non-crystalline SiBCN with 8 atom % H (represented by Si₂₈B₂₄N₅₄C₈H₁₀), reaction B-C + HF → B-F + H-C of one molecule with one B-C bond, at one 1.55 Å bond picked for a low transition state, with the attacked B bonded to 2 N and 1 C, and the leaving C to 3 B and 1 Si at angles of 93°, 99° and 105° to the bond, at the transition state by r2SCAN+rVV10 (remark: the glass is a bond-switching model) => attacked-B Bader charge 2.24 e, Bader effective charge of the departing C atom -2.37 e, net Bader charge on the reacting molecule's F -0.76 e, partial charge (Bader) on the transferred H 0.42 e